PBEsol gives La3Sc [Imm2, #44] a density of states within about 0.4 eV of the Fermi energy of 1.660 states/eV per atom.

r²SCAN predicts that MnP-type PdGe(0 1 0) surface [Pnma, #62] (5.4 Å film) has a density of states within about 0.4 eV of the Fermi energy of 0.420 states/eV per atom.

r²SCAN gives half-Heusler LiAlGe a density of states within about 0.4 eV of the Fermi energy of 0.021 states/eV per atom.

PBEsol gives V(Ag)^× in CaAg [Cmcm, #63] (24-atom cell) a density of states within about 0.4 eV of the Fermi energy of 0.572 states/eV per atom.

r2SCAN+rVV10 gives PdSe2 [Pbca, #61] a density of states within about 0.4 eV of the Fermi energy of 0.550 states/eV per atom.

revPBE gives W(Ti) in BeTiNi2 [P4/mmm, #123] (12.5% W) a density of states within about 0.4 eV of the Fermi energy of 0.630 states/eV per atom.

revTPSS predicts that ZrB2 [Cmmm, #65] has a density of states within about 0.4 eV of the Fermi energy of 0.096 states/eV per atom.

LDA predicts that Ta2NbAl9 [C2/m, #12] has a density of states within about 0.4 eV of the Fermi energy of 0.164 states/eV per atom.